rhombohedral Am2ON (R-3m) was studied in DFT (r2SCAN), where its colour CIELAB (L*) equals 61, its colour CIELAB (a*) equals -5, its colour CIELAB (b*) equals 6 and its colour CIELAB (C*) equals 8.
monoclinic Y3NiRh (P2_1/m) was studied in DFT (r2SCAN), where its colour CIELAB (L*) equals 78, its colour CIELAB (a*) equals -1, its colour CIELAB (b*) equals 4 and its colour CIELAB (C*) equals 4.
Within DFT (r2SCAN), cubic MnRuBe4 (F-43m) is found to have a colour CIELAB (L*) of 80, a colour CIELAB (a*) of -4, a colour CIELAB (b*) of 0.00 and a colour CIELAB (C*) of 4.
HfZr4N6 (Cmcm) was studied in DFT (r2SCAN), where its colour CIELAB (L*) equals 47, its colour CIELAB (a*) equals 10, its colour CIELAB (b*) equals -12 and its colour CIELAB (C*) equals 15.
orthorhombic Pd5Au6Sn (Immm) was studied in DFT (r2SCAN), where its colour CIELAB (L*) equals 81, its colour CIELAB (a*) equals 1, its colour CIELAB (b*) equals 6 and its colour CIELAB (C*) equals 6.
Within DFT (r2SCAN), tetragonal CaLa2Pd4Sb3 (P-4m2) is found to have a colour CIELAB (L*) of 74, a colour CIELAB (a*) of 0.00, a colour CIELAB (b*) of 4 and a colour CIELAB (C*) of 4.
Within DFT (r2SCAN), orthorhombic praseodymium monosilicide (Pnma) is found to have a colour CIELAB (L*) of 73, a colour CIELAB (a*) of -1, a colour CIELAB (b*) of 0.00 and a colour CIELAB (C*) of 1.
orthorhombic Sr2PtP3 (Fmmm) was studied in DFT (r2SCAN), where its colour CIELAB (L*) equals 70, its colour CIELAB (a*) equals -3, its colour CIELAB (b*) equals 3 and its colour CIELAB (C*) equals 4.
orthorhombic YNi2In3 (Cmcm) was studied in DFT (r2SCAN), where its colour CIELAB (L*) equals 78, its colour CIELAB (a*) equals 0.00, its colour CIELAB (b*) equals 0.00 and its colour CIELAB (C*) equals 0.00.
Within DFT (r2SCAN), trigonal BaCaAg2In2 (P-3m1) is found to have a colour CIELAB (L*) of 83, a colour CIELAB (a*) of -5, a colour CIELAB (b*) of 10 and a colour CIELAB (C*) of 11.
Within DFT (r2SCAN), Y2Ta2C3 (C2/m) is found to have a colour CIELAB (L*) of 71, a colour CIELAB (a*) of 3, a colour CIELAB (b*) of 7 and a colour CIELAB (C*) of 7.
tetragonal LaMnAgGe2 (I-4m2) was studied in DFT (r2SCAN), where its colour CIELAB (L*) equals 75, its colour CIELAB (a*) equals -1, its colour CIELAB (b*) equals -2 and its colour CIELAB (C*) equals 2.
β1-NiZn (P4/mmm) was studied in DFT (r2SCAN), where its colour CIELAB (L*) equals 80, its colour CIELAB (a*) equals -3, its colour CIELAB (b*) equals 14 and its colour CIELAB (C*) equals 14.
Sc2IrPt (P4/mmm) was studied in DFT (r2SCAN), where its colour CIELAB (L*) equals 76, its colour CIELAB (a*) equals 4, its colour CIELAB (b*) equals 28 and its colour CIELAB (C*) equals 28.
cubic AgPt2Se4 (Fd-3m) was studied in DFT (r2SCAN), where its colour CIELAB (L*) equals 70, its colour CIELAB (a*) equals 1, its colour CIELAB (b*) equals -5 and its colour CIELAB (C*) equals 5.
Within DFT (r2SCAN), orthorhombic Mg5Zn6Al (Immm) is found to have a colour CIELAB (L*) of 93, a colour CIELAB (a*) of 1, a colour CIELAB (b*) of -1 and a colour CIELAB (C*) of 2.